Computed values

formula & case & method & remark & result \\
\hline
amorphous Al2O3 with 7.2 OH per nm² & reaction O-H* + InCp → O-In* + CpH (InCp = (cyclopentadienyl)indium), 1.11 nm² cell, gas at 10 Pa & transition-state theory on r²SCAN+rVV10 & this method missed its lab check on sticking probabilities; one patch of a glass that a learned potential made; the adsorbed molecule has a nearly broken bond; the slab has a lower form & log10 of net reaction events per site per second at 150 °C, disregarding competing reactions 2.6; log10 of net reaction events per site per second at 250 °C, disregarding competing reactions 2.2; log10 of net reaction events per site per second at 350 °C, disregarding competing reactions 1.9; log10 of net reaction events per site per second at 450 °C, disregarding competing reactions 1.7 \\
a-Si3N4 with 4.3 NH2/nm² and 4.3 NH/nm² & reaction NH2* + APTES → C9H22NO3Si* + NH3 (APTES = (3-aminopropyl)triethoxysilane), 1.16 nm² periodic slab, gas held at 10 Pa & transition-state theory on ωB97M-V//r²SCAN+rVV10 & r2SCAN+rVV10 missed its lab check on sticking probabilities; crowded by its periodic images; its edge-sharing tetrahedra may be unusually reactive; one patch of a glass that a learned potential made; the slab has a lower form; with estimated vibrations & log10 of net reaction events per site per second at 150 °C, disregarding competing reactions -7.7; log10 of net reaction events per site per second at 250 °C, disregarding competing reactions -6.8; log10 of net reaction events per site per second at 350 °C, disregarding competing reactions -6.1; log10 of net reaction events per site per second at 450 °C, disregarding competing reactions -5.6 \\
clean Ru(0001) & reaction Ru(tmm)(CO)3 → Ru(tmm)(CO)2* + CO* (Ru(tmm)(CO)3 = tricarbonyl(trimethylenemethane)ruthenium) at a full inhibitor layer of pentanenitrile (bound by BuCN → C5H8N* + ½ H2; 2.5 per nm²), less one molecule per cell,, 1.57 nm² periodic slab, gas held at 10 Pa & transition-state theory on rev-vdW-DF2//r²SCAN+rVV10 & not checked against measurements; a higher saddle may lie on the way; an unconfirmed saddle; the inhibitors move aside, over an unknown barrier; the product can fall back, so it assumes a further step that takes 1 s; with estimated vibrations & log10 of net reaction events per site per second at 150 °C, disregarding competing reactions -0.6; log10 of net reaction events per site per second at 250 °C, disregarding competing reactions -0.5; log10 of net reaction events per site per second at 350 °C, disregarding competing reactions -0.4 \\
methylated amorphous SiO2 (a model of SiOCH), with 2.8 Si-CH3 and 1.4 OH per nm² & reaction Ru(tmm)(CO)3 → Ru(tmm)(CO)2* + CO (Ru(tmm)(CO)3 = tricarbonyl(trimethylenemethane)ruthenium) at a full inhibitor layer of butyl(dimethylamino)dimethylsilane (bound by SiMe2(nBu)(NMe2) + H* → SiC6H15* + C2H7N; 0.7 per nm²), 1.45 nm² cell, gas at 10 Pa & transition-state theory on ωB97M-V//r²SCAN+rVV10 & not checked against measurements; from a constrained structure, not a true saddle; one patch of a glass that a learned potential made; the slab may have a lower form; with estimated vibrations & log10 of net reaction events per site per second at 150 °C, disregarding competing reactions -14.3; log10 of net reaction events per site per second at 250 °C, disregarding competing reactions -11.7; log10 of net reaction events per site per second at 350 °C, disregarding competing reactions -9.9 \\
clean W(110) & reaction [S]* + Zr(NMe2)4 → NMe2* + [S]Zr(NMe2)3* (Zr(NMe2)4 = tetrakis(dimethylamido)zirconium) at a full inhibitor layer of butanethiol (bound by BuSH → C4H9* + S* + ½ H2; 2.7 per nm²), 1.48 nm² periodic slab, gas held at 10 Pa & transition-state theory on rev-vdW-DF2//r²SCAN+rVV10 & not checked against measurements; from a constrained structure, not a true saddle; the product can fall back, so it assumes a further step that takes 1 s; with estimated vibrations & log10 of net reaction events per site per second at 150 °C, disregarding competing reactions -17.8; log10 of net reaction events per site per second at 250 °C, disregarding competing reactions -18.4; log10 of net reaction events per site per second at 350 °C, disregarding competing reactions -18.7 \\
clean Cu(111) & reaction [C6H4N3]* + Hf(NMe2)4 → NMe2* + [C6H4N3]Hf(NMe2)3* (Hf(NMe2)4 = tetrakis(dimethylamido)hafnium) at a full inhibitor layer of benzotriazole (bound by benzotriazole → C6H4N3* + ½ H2; 4.7 per nm²), 1.48 nm² periodic slab, gas held at 10 Pa & transition-state theory on rev-vdW-DF2//r²SCAN+rVV10 & not checked against measurements; a structure isn't fully relaxed; from a constrained structure, not a true saddle; the final products' energy is unknown; with estimated vibrations & log10 of net reaction events per site per second at 150 °C, disregarding competing reactions -65.4; log10 of net reaction events per site per second at 250 °C, disregarding competing reactions -54.0; log10 of net reaction events per site per second at 350 °C, disregarding competing reactions -46.1 \\
a-HfO2 with a surface OH coverage of 6.7 per nm² & reaction Hf(NMe2)4 → HfC8H24N4(H)* (in which the surface's O-H bond parts, with what it took from the surface in brackets; Hf(NMe2)4 = tetrakis(dimethylamido)hafnium) at a full inhibitor layer of butanethiol (bound by BuSH + OH* → C4H9S* + H2O; 3.3 per nm²), 1.19 nm² periodic slab, gas held at 10 Pa & transition-state theory on optB88-vdW//r²SCAN+rVV10 & not checked against measurements; one patch of a glass that a learned potential made; the product can fall back, so it assumes a further step that takes 1 s; with estimated vibrations & log10 of net reaction events per site per second at 150 °C, disregarding competing reactions -0.8; log10 of net reaction events per site per second at 250 °C, disregarding competing reactions -4.7; log10 of net reaction events per site per second at 350 °C, disregarding competing reactions -7.2 \\
a-Ta2O5 with a surface OH coverage of 4.7 per nm² & reaction Hf(NMe2)4 → Hf(NMe2)3* + NMe2* (Hf(NMe2)4 = tetrakis(dimethylamido)hafnium), 1.27 nm² periodic slab, gas held at 10 Pa & transition-state theory on ωB97M-V//r²SCAN+rVV10 & r2SCAN+rVV10 missed its lab check on sticking probabilities; crowded by its periodic images; one patch of a glass that a learned potential made; the product can fall back, so it assumes a further step that takes 1 s; the slab has a lower form; with estimated vibrations & log10 of net reaction events per site per second at 150 °C, disregarding competing reactions -5.1; log10 of net reaction events per site per second at 250 °C, disregarding competing reactions -4.3; log10 of net reaction events per site per second at 350 °C, disregarding competing reactions -5.1; log10 of net reaction events per site per second at 450 °C, disregarding competing reactions -7.2 \\
clean TiN(100) & reaction SiH3(nBu) → C4H11Si* + H* (by C-H scission, with the H going to the surface's N; SiH3(nBu) = butylsilane), 1.16 nm² periodic slab, gas held at 10 Pa & transition-state theory on optB88-vdW//r²SCAN+rVV10 & r2SCAN+rVV10 missed its lab check on sticking probabilities; the product can fall back, so it assumes a further step that takes 1 s; with estimated vibrations & log10 of net reaction events per site per second at 150 °C, disregarding competing reactions -13.9; log10 of net reaction events per site per second at 250 °C, disregarding competing reactions -14.0; log10 of net reaction events per site per second at 350 °C, disregarding competing reactions -14.0; log10 of net reaction events per site per second at 450 °C, disregarding competing reactions -13.9 \\